DFT results

We ran DD-PBE0 on HSE06 geometries on the Al_Si–Ni_i center in diamond cubic silicon (#227) (charge 0, spin 1/2, about Cs symmetry, nucleus: Si with 4 Si at 2.34 to 2.36 Å, 4.48 Å from the atom with the most spin, mean of 2 alike) (remark: rough, as it's sensitive to the k-mesh; the isotropic part lacks core polarization) and found that its A_iso(²⁹Si) is -4.05 MHz and its ²⁹Si anisotropic hyperfine parameter b (with A∥ = a + 2b) is -2.58 MHz. When a Si_N center in beta-silicon nitride (charge +2, spin 1/2, on the N site with 3 Si at a mean 1.73 Å, about C1 symmetry, nucleus: Si with 3 N at 1.69 to 1.72 Å and 1 Si at 2.21 Å, 2.21 Å from the atom with the most spin) is calculated with HSE06 (remark: the isotropic part lacks core polarization), the A_iso(²⁹Si) is -20.4 MHz and the ²⁹Si anisotropic hyperfine parameter b (with A∥ = a + 2b) is -4.25 MHz. We ran r2SCAN on HSE06 geometries on the N_C–Va_C center in 4H-silicon carbide (4H polytype, charge 0, spin 1/2, on the hexagonal site of C and the quasi-cubic site of C, about Cs symmetry, nucleus: Si with 4 C at 1.87 to 1.90 Å, 3.06 Å from the atom with the most spin, mean of 2 alike) (remark: rough, as it's sensitive to the k-mesh; the isotropic part lacks core polarization) and found that its A_iso(²⁹Si) is -7.89 MHz and its ²⁹Si anisotropic hyperfine parameter b (with A∥ = a + 2b) is -2.49 MHz.